DFT-PBEsol predicts that magnesium at the indium position in In2LaPd9 (P4/mmm, no. 123) (1 of 4 replaced) has a substitution energy of 0.04 eV.
DFT-PBEsol predicts that indium at the zinc position (site 2 of 2) in CdHgTe3Zn (P3m1, no. 156) (1 of 8 replaced) (remark: doubtful) has a substitution energy of 0.59 eV.
r2SCAN+rVV10 gives germanium at the aluminum position (next to 6 Ni and 2 Ru) in Al3Ni2Ru (P-3m1, no. 164) (1 of 18 replaced) a substitution energy of 1.19 eV.
DFT-PBEsol predicts that molybdenum at the tantalum position in L12 Co3Ta (Pm-3m, no. 221) (1 of 8 replaced) has a substitution energy of 0.78 eV.
PET-OMat-S (machine-learned potential) gives tin at the aluminum position (site 1 of 2) in Al2NbTi (I-4m2, no. 119) (1 of 18 replaced) a substitution energy of 0.28 eV.
r2SCAN+D4 gives aluminum at the mercury position (site 1 of 3) in Br2Hg5O4 (Ibam, no. 72) (1 of 20 replaced) a substitution energy of -5.58 eV.
DFT (LDA) gives germanium at the aluminum position (site 1 of 2) in Al2As6BGa3 (P1, no. 1) (1 of 4 replaced) (remark: doubtful: it includes the strain energy of another functional's geometry) a substitution energy of 1.56 eV.
DFT-r2SCAN predicts that lanthanum at the barium position in BaPt4Si4 (I4/m, no. 87) (1 of 4 replaced) has a substitution energy of 0.06 eV.
DFT-HSE06 gives As substituting for Sn (site 2 of 3) in Pd5Sn7 (I4mm) (1 in 21) a substitution energy of 0.50 eV.
optB88-vdW predicts that selenium at the tellurium position in O2Te (C2/c, no. 15) (1 of 8 replaced) (remark: doubtful: it includes the strain energy of another functional's geometry) has a substitution energy of 1.36 eV.
BEEF-vdW predicts that tin at the silicon position (site 4 of 5) in CGe2Si5 (Cm, no. 8) (1 of 30 replaced) (remark: doubtful: it includes the strain energy of another functional's geometry) has a substitution energy of 0.14 eV.
DFT-PBEsol gives silicon at the aluminum position (site 3 of 5) in Al7Ba2Ge (P-4m2, no. 115) (1 of 28 replaced) a substitution energy of -0.15 eV.